{"compound": "WC", "space_group": "P-6m2", "system": "interstitial Na atom", "method": "optB86b-vdW on r²SCAN geometries", "remark": "not checked against measurements", "solution energy of Na relative to bulk Na [eV]": 11.35}